Computed values

[transition-state theory on HSE06-D3(BJ)//r2SCAN+rVV10] hydroxylated m-ZrO2(-111) with 4.5 bridging OH/nm², reaction O-H* + Hf(MeCp)2Me(OMe) → O-Hf(MeCp)2Me* + MeOH (Hf(MeCp)2Me(OMe) = methoxo(methyl)bis(methylcyclopentadienyl)hafnium), lateral cell area 1.33 nm², under 10 Pa of gas (remark: r2SCAN+rVV10 missed its lab check on sticking probabilities; a lower path may exist; includes a rearrangement of the surface): Arrhenius activation energy referenced to the adsorbed state at 250 °C = 0.53 eV, lg(k/s⁻¹) for the reaction starting from the adsorbed state, 250 °C = 8.5
[transition-state theory on HSE06-D3(BJ)//r2SCAN+rVV10] amorphous HfO2 with 6.7 OH per nm², reaction O-[C6H15Si]* + HfCp(NMe2)3 → O-Hf(C5H5)(NMe2)2* + [C6H15Si]NMe2 (HfCp(NMe2)3 = (cyclopentadienyl)tris(dimethylamido)hafnium) at a full inhibitor layer of butyl(dimethylamino)dimethylsilane (bound by SiMe2(nBu)(NMe2) + H* → SiC6H15* + C2H7N; 2.5 per nm²), 1.19 nm² cell, gas at 10 Pa (remark: not checked against measurements; from a constrained structure, not a true saddle; one patch of a glass that a learned potential made; with estimated vibrations): Arrhenius activation energy referenced to the adsorbed state at 250 °C = 4.50 eV, lg(k/s⁻¹) for the reaction starting from the adsorbed state, 250 °C = -35.2, log10 of the reactive uptake coefficient at 250 °C = -47.5
[transition-state theory on HSE06-D3(BJ)//r2SCAN+rVV10] amorphous Al2O3 with 7.2 OH per nm², reaction [C5H7O2]* + Mo(MeCp)(CO)2(NO) → [C5H7O2]Mo(MeCp)(CO)(NO)* + CO (Mo(MeCp)(CO)2(NO) = dicarbonyl(methylcyclopentadienyl)(nitrosyl)molybdenum) at a full inhibitor layer of acetylacetone (enol) (bound by Hacac + OH* → C5H7O2* + H2O; 3.6 per nm²), 1.11 nm² cell, gas at 10 Pa (remark: not checked against measurements; an unconfirmed saddle; one patch of a glass that a learned potential made; the slab has a lower form; with estimated vibrations): Arrhenius activation energy referenced to the adsorbed state at 250 °C = 1.86 eV, lg(k/s⁻¹) for the reaction starting from the adsorbed state, 250 °C = -6.5, log10(k_rev/s⁻¹) at 250 °C = 6.8, log10 of the reactive uptake coefficient at 250 °C = -19.2
[transition-state theory on HSE06-D3(BJ)//r2SCAN+rVV10] amorphous Si3N4 with 4.3 NH2 and 4.3 NH per 100 Å² of surface, reaction [C11H19O2]* + Mo(CO)6 → [C11H19O2]Mo(CO)5* + CO at a full inhibitor layer of 2,2,6,6-tetramethyl-3,5-heptanedione (enol) (bound by Hthd + NH2* → C11H19O2* + NH3; 1.7 per nm²), lateral cell area 1.16 nm², under 10 Pa of gas (remark: not checked against measurements; its edge-sharing tetrahedra may be unusually reactive; one patch of a glass that a learned potential made; the slab has a lower form; with estimated vibrations): Arrhenius activation energy referenced to the adsorbed state at 250 °C = 2.04 eV, lg(k/s⁻¹) for the reaction starting from the adsorbed state, 250 °C = -7.4, log10(k_rev/s⁻¹) at 250 °C = 8.6, log10 of the reactive uptake coefficient at 250 °C = -20.6
[transition-state theory on r2SCAN+rVV10] a-SiO2 with a surface OH coverage of 4.1 per nm², reaction O-H* + HfCl4 → O-HfCl3* + HCl at a full inhibitor layer of 1,3-dimethylimidazol-2-ylidene (bound by IMe + H* → C5H9N2*; 0.7 per nm²), lateral cell area 1.45 nm², under 10 Pa of gas (remark: not checked against measurements; one patch of a glass that a learned potential made; the slab has a lower form; with estimated vibrations): Arrhenius activation energy referenced to the adsorbed state at 250 °C = 0.83 eV, log10(A / s⁻¹) for the reaction from the adsorbed state at 250 °C = 13.1, lg(k/s⁻¹) for the reaction starting from the adsorbed state, 250 °C = 5.1, log10(k_rev/s⁻¹) at 250 °C = 9.7, −kB d ln k_des/d(1/T) of the gaseous product at 250 °C = 0.31 eV, log10 of the prefactor of desorption of the gaseous product in s⁻¹ at 250 °C = 15.6
[transition-state theory on r2SCAN+rVV10] bare W(110), reaction HfCl4 → HfCl3* + Cl* at a full inhibitor layer of (dimethylamino)trimethylsilane (bound by SiMe3(NMe2) → SiC5H14N* + ½ H2; 2.0 per nm²), less one molecule per cell,, 1.48 nm² cell, gas at 10 Pa (remark: not checked against measurements; with estimated vibrations): Arrhenius activation energy referenced to the adsorbed state at 250 °C = 0.32 eV, log10(A / s⁻¹) for the reaction from the adsorbed state at 250 °C = 13.1, lg(k/s⁻¹) for the reaction starting from the adsorbed state, 250 °C = 10.0, log10(k_rev/s⁻¹) at 250 °C = 11.9, log10 of the site-normalised forward rate (s⁻¹) at 250 °C, reverse step neglected = 4.1
[transition-state theory on r2SCAN+rVV10] a-TiO2 with a surface OH coverage of 4.1 per nm², reaction O-H* + Ru(EtCp)2 → O-Ru(EtCp)* + EtCpH (Ru(EtCp)2 = bis(ethylcyclopentadienyl)ruthenium) at a full inhibitor layer of pyridine (bound by pyridine + H* → C5H6N*; 1.4 per nm²), less one molecule per cell,, lateral cell area 1.46 nm², under 10 Pa of gas (remark: not checked against measurements; one patch of a glass that a learned potential made; with estimated vibrations): Arrhenius activation energy referenced to the adsorbed state at 250 °C = 1.72 eV, log10(A / s⁻¹) for the reaction from the adsorbed state at 250 °C = 13.0, lg(k/s⁻¹) for the reaction starting from the adsorbed state, 250 °C = -3.6, log10(k_rev/s⁻¹) at 250 °C = 8.0, −kB d ln k_des/d(1/T) of the gaseous product at 250 °C = 0.85 eV, log10 of the prefactor of desorption of the gaseous product in s⁻¹ at 250 °C = 18.3
[transition-state theory on rev-vdW-DF2//r2SCAN+rVV10] bare Ru(0001), reaction HfCl4 → HfCl3* + Cl* at a full inhibitor layer of butylamine (bound by BuNH2 → C4H10N* + ½ H2; 2.5 per nm²), less one molecule per cell,, 1.57 nm² cell, gas at 10 Pa (remark: not checked against measurements; with estimated vibrations): Arrhenius activation energy referenced to the adsorbed state at 250 °C = 0.19 eV, lg(k/s⁻¹) for the reaction starting from the adsorbed state, 250 °C = 11.3, log10(k_rev/s⁻¹) at 250 °C = 11.8, log10 of the site-normalised forward rate (s⁻¹) at 250 °C, reverse step neglected = 4.1